| Formula | System | Functional | Remark | Result |
|---|---|---|---|---|
| interstitial H near Si3N4-covered polar faces of Al0.25Ga0.75N | 1.4 Å into the amorphous Si3N4 from interface 1, the metal face, (0001), of Al0.25Ga0.75N against Si3N4, bonded to 1 N at charge +1, bonded to 1 Si at charge -1 | hybrid DFT (HSE06) | one site in one model; the defect moves or rebonds away from this site; this method missed its lab check | transition level above valence band of Al0.25Ga0.75N (+1/-1) 3.08 eV; transition level below conduction band of Al0.25Ga0.75N (+1/-1) 0.64 eV; transition level above valence band of amorphous Si3N4 (+1/-1) 2.41 eV; transition level below conduction band of amorphous Si3N4 (+1/-1) 2.03 eV |
| an O vacancy near the interface of Al2O3 on Al0.25Ga0.75N(0001) | 4.8 Å into the amorphous Al2O3 from interface 1, the Ga face, (0001), of Al0.25Ga0.75N against Al2O3, at a site bonded to 3 Al | hybrid DFT (HSE06) | one site in one model; this method missed its lab check | transition level above valence band of Al0.25Ga0.75N (+1/0) 2.51 eV; transition level below conduction band of Al0.25Ga0.75N (+1/0) 1.20 eV; transition level above valence band of amorphous Al2O3 (+1/0) 3.12 eV; transition level below conduction band of amorphous Al2O3 (+1/0) 2.32 eV |
| interstitial H near SiO2-covered polar faces of Al0.25Ga0.75N | 4.8 Å into the Al0.25Ga0.75N from interface 2, the N face, (000-1), of Al0.25Ga0.75N against SiO2, bonded to 1 N at charge +1, bonded to 2 Al + 1 Ga at charge -1 | HISS | one site in one model; the same calculation in HSE06 missed its lab check | transition level above valence band of Al0.25Ga0.75N (+1/-1) 3.40 eV |